At the PET-MAD-S 1.6+D3(BJ) (machine-learned potential) level, ordered In0.75Ga0.25Se0.75S0.25 (space group P3m1) shows a formation enthalpy of -0.68 eV per atom.

At the MACE-MPA-0 (machine-learned potential) level, ordered Hg0.5Zn0.5S (space group P3m1) shows a formation enthalpy of -0.44 eV per atom.

According to LAK, ordered Sn0.25Si0.25Ge0.5 (space group P3m1) (remark: doubtful: it includes the strain energy of another functional's geometry) has a formation enthalpy of 0.13 eV per atom.

According to GGA-PBEsol, KScZr2O6 (space group P4/mmm) has a formation enthalpy of -2.96 eV per atom.